Calculated properties

Crystal	Symmetry	System	Functional	Minimum Cl-Cu distance [Å]	off-center displacement of Cl [Å]
Cu (copper)	Fm-3m	pair of substitutional Si and Cl atoms on the Cu sublattice, 108-site supercell, 3.75 Å apart, on lattice sites 3.57 Å apart, sharing 4 host neighbours	DFT-r2SCAN	2.50	0.19